- orthorhombic VFe (Imma): PBEsol isotropic Poisson ratio (VRH) 0.309, longitudinal sound speed in the polycrystalline material 6.275 km s⁻¹, speed of sound (shear waves, polycrystal) 3.299 km s⁻¹, Debye characteristic temperature from elastic data 487.5 K
- orthorhombic TiNbNi$_2$Al$_4$ (Pmm2): PET-OMat-S (machine-learned potential) (remark: without LO-TO splitting) maximum zone-center phonon frequency (no LO-TO splitting) 379 1/cm
- RuAg (Pm-3m): PBEsol (remark: doubtful: the cell is unstable against strain in DFT) c$_{11}$ 190.9 GPa, c$_{12}$ 214.6 GPa, c$_{44}$ 162.1 GPa
- GeO2 (Pbca): HSE06 calculated smallest valence-to-conduction band gap at the same k-point 4.080 eV [observed: GeO2 (rutile, P42/mnm): optical gap 5.35 eV (direct-allowed transition)]
- trigonal ordered In$_{0.5}$Ga$_{0.5}$P$_{0.25}$Sb$_{0.75}$ (P3m1), at 2 GPa: OFR2 calculated bandgap 0.00 eV
- monoclinic IrMn$_3$Ag$_2$ (Pm), -3% biaxial strain in the (001) plane: HSE06 (remark: doubtful) atomic volume 16.1 Å³ per atom
- hexagonal CrCo$_5$ (P$\bar{6}$2m): PET-OMat-S (machine-learned potential) (remark: without LO-TO splitting) maximum zone-center phonon frequency (no LO-TO splitting) 275 1/cm
- cubic Rb$_2$NaNF$_6$ (Fm$\bar{3}$m): LDA calculated bandgap 2.82 eV
- rhombohedral Hf$_5$Tl$_2$N$_3$ (R$\bar{3}$m): PBEsol atomic volume 15.5 Å³ per atom
- tetragonal BeHgSiSe$_4$ (I$\bar{4}$): HSE06 electron effective mass m* 0.18 mₑ
- In2Al4P3Sb3 (P3m1): r²SCAN atomic volume 26.5 Å³ per atom
- triclinic As$_5$P$_3$ (P1), P1 order with 75% unlike pairs: r²SCAN+D3(BJ) unit cell dimension a 5.735 angstrom, lattice parameter b 5.772 angstrom, c lattice constant 5.772 angstrom, ρ 4.416 g cm⁻³, nearest-neighbor distance averaged over all atoms 2.363 angstrom
- B1-MoN (Fm-3m): MS2 electronic density of states near the Fermi level (within about 0.2 eV) 0.846 states/eV per atom, average band velocity magnitude at E$_F$ 5.901 10⁵ m/s, energy relative to the P63/mmc phase 409.0 meV per atom
- orthorhombic Au$_2$CdSiS$_2$Se$_2$ (Fmm2): PBEsol ρ 6.834 g cm⁻³, nearest-neighbor distance averaged over all atoms 2.315 angstrom, unit cell dimension a 7.940 angstrom, lattice parameter b 8.248 angstrom, mean distance d$_{avg}$ of the 4 nearest atoms from the Au site 2.521 angstrom
- monoclinic TiNbO$_4$ (C2/m): r²SCAN (remark: doubtful: the average over energy may be far from the value at the Fermi level itself, and can even change the other way) electronic density of states near the Fermi level (within about 0.4 eV) 0.547 states/eV per atom
- cubic IrRuO$_3$ (Pm$\bar{3}$m): MACE-MPA-0 (machine-learned potential) formation energy per atom 0.38 eV atom⁻¹
- trigonal ordered CdS$_{0.5}$Se$_{0.5}$ (P3m1): HSE06@PBE calculated smallest valence-to-conduction band gap at the same k-point 1.505 eV
- Ca5In4Al (P4/mmm), on the lattice of Ca5Mg4Al: PBEsol K$_0$ 27 GPa
- trigonal W$_2$TiS$_2$Se$_4$ (P3m1): HSE06+D3(BJ) electronic density of states near the Fermi level (within about 0.2 eV) 0.147 states/eV per atom
- tetragonal PtNi$_8$ (I4/mmm), spins ferromagnetic: vdW-DF-C09 electronic density of states near the Fermi level (within about 0.4 eV) 1.544 states/eV per atom, spin polarization near E$_F$ -60.27 %, maximum spin magnetic moment on a single atom 0.654 μ_B
- tetragonal K$_2$LiScBr$_6$ (P4/mcc): M06 E$_{onset}$ (α = 10 μm⁻¹) 4.652 eV, spectral reflectance at 589 nm 8.421 %, RI at 589 nm 1.818, Im(ñ) at 589 nm 0.000, RI at 193 nm 1.782, Im(ñ) at 193 nm 0.419
- 6R-TaS2 (R3m), -3% biaxial strain in the (0001) plane: r²SCAN+D3(BJ) unit cell dimension a 3.241 angstrom, c lattice constant 36.08 angstrom, ρ 7.438 g cm⁻³, nearest-neighbor distance averaged over all atoms 2.443 angstrom, smallest first-neighbour distance of sulfur 2.441 angstrom, maximum first-shell bond length around sulfur 2.447 angstrom [observed: unstrained TaS2 (hR6, R3m): a = 3.335, c = 35.85 Å (hexagonal cell); unstrained TaS2 (trigonal): density 7.1 g/cm³ (powder, pyknometric)]
- monoclinic PdAgCu$_3$ (C2/c): PBEsol electronic density of states near the Fermi level (within about 0.2 eV) 0.308 states/eV per atom
- monoclinic Ca$_2$Ag$_7$AuP$_4$ (Pm): PBEsol electronic density of states near the Fermi level (within about 0.4 eV) 0.174 states/eV per atom